Within DFT-r2SCAN, Zn4RbAs3 (P4/mmm) (at T = 300 K) is found to have a phonon frequency below which 50% of the heat is carried for a grain size of 100 nm of 47 1/cm and a phonon frequency below which 90% of the heat is carried for a grain size of 100 nm of 106 1/cm.
HfHo2S5 (Pnma) (at T = 600 K) was studied in DFT-r2SCAN, where its phonon frequency below which 50% of the heat is carried for a grain size of 100 nm equals 49 1/cm and its phonon frequency below which 90% of the heat is carried for a grain size of 100 nm equals 126 1/cm.
MnGaSe3 (Pnma) (at 600 K) was studied in DFT-r2SCAN, where its phonon frequency below which 50% of the heat is carried for a grain size of 100 nm equals 45 1/cm and its phonon frequency below which 90% of the heat is carried for a grain size of 100 nm equals 97 1/cm.
B8O (Cm) (at T = 300 K) was studied in DFT-r2SCAN, where its phonon frequency below which 50% of the heat is carried for a grain size of 100 nm equals 233 1/cm and its phonon frequency below which 90% of the heat is carried for a grain size of 100 nm equals 439 1/cm.
ZnSe2O5 (zinc diselenite) (Pbcn) (at T = 600 K) was studied in DFT-r2SCAN, where its phonon frequency below which 50% of the heat is carried for a grain size of 100 nm equals 53 1/cm and its phonon frequency below which 90% of the heat is carried for a grain size of 100 nm equals 313 1/cm.
RbFe(SO4)2 (P-3) (at 300 K) was studied in r2SCAN+U, where its phonon frequency below which 50% of the heat is carried for a grain size of 100 nm equals 69 1/cm and its phonon frequency below which 90% of the heat is carried for a grain size of 100 nm equals 296 1/cm.
Within DFT-r2SCAN, Al2TiO5 (Cmc21) (at 300 K) is found to have a phonon frequency below which 50% of the heat is carried for a grain size of 100 nm of 124 1/cm and a phonon frequency below which 90% of the heat is carried for a grain size of 100 nm of 423 1/cm.
Within r2SCAN+U, MgMn2GaO6 (P1) (at 300 K) is found to have a phonon frequency below which 50% of the heat is carried for a grain size of 100 nm of 112 1/cm and a phonon frequency below which 90% of the heat is carried for a grain size of 100 nm of 269 1/cm.